DFT results

[PW91] HfTiCN (R3m, #160): electronic density of states near the Fermi level (within about 0.4 eV) = 0.292 states/eV per atom
[DFT-PBEsol] Li2Si (R-3m), Zn substituting for Li (11-fold site), 1 in 16: electronic density of states near the Fermi level (within about 0.4 eV) = 0.197 states/eV per atom